Calculations on Au1 Ru1 Ta4 in P4/mmm with AM05 yield a density of states within about 0.2 eV of the Fermi energy of 1.016 states/eV per atom.
With SCAN, we obtain for La5As4Sb in I4/mmm (+0.75% biaxial strain in the (001) plane) a density of states within about 0.2 eV of the Fermi energy of 0.054 states/eV per atom.
With PBEsol, we obtain for B2 Cr2 Ni1 in Immm a density of states within about 0.2 eV of the Fermi energy of 0.568 states/eV per atom, an isotropic shear modulus μ (Hill approximation) of 187.6 GPa, an isotropic Young's modulus in the Voigt–Reuss–Hill (VRH) scheme of 467.2 GPa, a Poisson's ratio (Voigt–Reuss–Hill average) of 0.245, a vL (polycrystal) of 8.836 km s⁻¹ and a polycrystalline transverse sound velocity of 5.135 km s⁻¹.
Calculations on θ-tantalum nitride in P-6m2 (sheared by +2.25% between the [1-100] and [11-20] axes) with r²SCAN yield a density of states within about 0.2 eV of the Fermi energy of 0.022 states/eV per atom, a total energy per atom referenced to zero strain of 3.977 meV per atom and a shearing stress (τ) of 5.391 GPa.
With PBEsol, we obtain for CoNi3Cu4 in P-4m2 a density of states within about 0.2 eV of the Fermi energy of 1.124 states/eV per atom, a spin polarization near EF of -64.91 %, a maximum spin magnetic moment on a single atom of 1.569 μ_B, a magnetocrystalline anisotropy energy E_MCA (positive favors an easy axis) of -0.026 meV per atom, a MAE per unit volume (positive for easy-axis anisotropy) of -0.390 MJ/m³ and a mL (most magnetic element) of 0.105 μ_B.
With v2-sregTM, we obtain for Mn1 Ta4 in I4/m a density of states within about 0.2 eV of the Fermi energy of 0.822 states/eV per atom.
With r²SCAN, we obtain for LaPtAu2 in C2/c (+2.4% uniaxial strain along [100], other dimensions held) a density of states within about 0.2 eV of the Fermi energy of 0.373 states/eV per atom, a total energy per atom referenced to zero strain of 5.105 meV per atom and an axial stress under uniaxial loading (tensile positive) of 3.106 GPa.
With PBEsol, we obtain for Al2 Fe1 Hg2 Mn3 in Fmmm (lattice parameters set to Mn3FeZn2Al2 values) a density of states within about 0.2 eV of the Fermi energy of 0.568 states/eV per atom, a spin polarization near EF of -51.68 %, an isotropic shear modulus μ (Hill approximation) of 93.14 GPa, an isotropic Young's modulus in the Voigt–Reuss–Hill (VRH) scheme of 248.3 GPa, a maximum spin magnetic moment on a single atom of 2.492 μ_B and a Poisson's ratio (Voigt–Reuss–Hill average) of 0.333.